Simulation summary

Within r²SCAN, Ho2RhSi3 in P63/mmc, hexagonal is found to have an elastic shear modulus of 78.4 GPa, a Young's modulus of 192 GPa, a lateral contraction ratio ν of 0.22, a mass per unit volume of 7.67 g/cc, a hydrostatic bulk modulus of 110 GPa and an elastic anisotropy index Aᵁ of 0.30. Within r2SCAN+rVV10, Co2PdTe6 in P-31m, trigonal is found to have an elastic shear modulus of 24.1 GPa, a Young's modulus of 63.4 GPa, a lateral contraction ratio ν of 0.32, a mass per unit volume of 7.91 g/cc, a hydrostatic bulk modulus of 51.7 GPa and an elastic anisotropy index Aᵁ of 1.5. Within r²SCAN, CaPd6Al4 in P-6m2, hexagonal is found to have an elastic shear modulus of 53.7 GPa, a Young's modulus of 142 GPa, a lateral contraction ratio ν of 0.32, a mass per unit volume of 7.34 g/cc, a hydrostatic bulk modulus of 134 GPa and an elastic anisotropy index Aᵁ of 0.24. Within r²SCAN, Tb4N2Se3 in C2/m, monoclinic is found to have an elastic shear modulus of 41.0 GPa, a Young's modulus of 104 GPa, a lateral contraction ratio ν of 0.27, a mass per unit volume of 7.18 g/cc, a hydrostatic bulk modulus of 71.4 GPa and an elastic anisotropy index Aᵁ of 0.87. Within r²SCAN, CoNiAs2 in P-3m1, trigonal is found to have an elastic shear modulus of 65.4 GPa, a Young's modulus of 172 GPa, a lateral contraction ratio ν of 0.31, a mass per unit volume of 8.06 g/cc, a hydrostatic bulk modulus of 152 GPa and an elastic anisotropy index Aᵁ of 0.16. Y4Zn2InAl in R-3m, rhombohedral was studied in r²SCAN, where its elastic shear modulus equals 40.2 GPa, its Young's modulus equals 100 GPa, its lateral contraction ratio ν equals 0.24, its mass per unit volume equals 5.45 g/cc, its hydrostatic bulk modulus equals 65.3 GPa and its elastic anisotropy index Aᵁ equals 1.1. K4BeAs2 in R-3m, rhombohedral was studied in r2SCAN+rVV10, where its elastic shear modulus equals 8.1 GPa, its Young's modulus equals 21.2 GPa, its lateral contraction ratio ν equals 0.31, its mass per unit volume equals 2.22 g/cc, its hydrostatic bulk modulus equals 18.2 GPa and its elastic anisotropy index Aᵁ equals 2.4. Y3Fe2Si4 in C2/m, monoclinic was studied in r²SCAN, where its elastic shear modulus equals 65.9 GPa, its Young's modulus equals 162 GPa, its lateral contraction ratio ν equals 0.23, its mass per unit volume equals 4.96 g/cc, its hydrostatic bulk modulus equals 97.9 GPa and its elastic anisotropy index Aᵁ equals 0.32.